Simulation summary

CH4S6 [R3] | r2SCAN+rVV10 | shear modulus: 9 GPa | Young's modulus: 23 GPa
Be3 Cd1 Te4 [I-42m] | DD-RSH-CAM with spin-orbit coupling | theoretical excess of the least direct gap over the band gap by DD-RSH-CAM: 0.00 eV
In1 Pt1 [P4/mmm] | r²SCAN | density: 14.50 g/cm³ | cohesive energy: 4.50 eV/atom | states at Fermi level: 0.358 per eV per atom
Co3 Pd1 Pt2 [P6_3/mcm] | r²SCAN | formation energy: 0.0 eV per atom
AgCuCdSnSe4 [I-4] | r2SCAN+rVV10 | formation energy: -0.4 eV per atom
Ga2 Ta1 [I4/mmm] | r²SCAN | density: 10.99 g/cm³ | energy above competing phases: 294 meV/atom | cohesive energy: 4.51 eV/atom | states at Fermi level: 0.64 per eV per atom
Mg26 Se27 Sn1 [F-43m] | HSEsol | volume: 26 Å³ per atom
Ag2 Cl8 Mn1 Na4 [Pmmm] | r2SCAN+rVV10 (remark: the magnetic order is undecided) | net magnetic moment: 0.3 μB per atom
O48 Sb1 Sn15 Tc1 Zr7 [P1] | r²SCAN | largest atomic moment: 2.47 μB | magnetisation: 0.05 T
Ga15 La8 O36 Sb1 [Cm] | HSE | formation energy: -2.4 eV per atom
Lu2 O6 W1 [P2/c] | HSE | theoretical least direct gap: 4.75 eV
Ga4 Ni3 [R-3m] | r²SCAN | density: 8.25 g/cm³ | energy above competing phases: 41 meV/atom | cohesive energy: 3.99 eV/atom | states at Fermi level: 0.46 per eV per atom
As1 Ca1 Mn2 N1 [Cmcm] | r²SCAN | net magnetic moment: 0.0 μB per atom
N9 Ta7 [P321], (11-23) face | r²SCAN | surface energy: 2.0 J/m²
Ca2ZrO4 [Pmc21] | r²SCAN | volume: 13 Å³ per atom
Al13 Cu12 Ge3 H1 O32 [Pm] | r2SCAN+U+rVV10 | volume: 10 Å³ per atom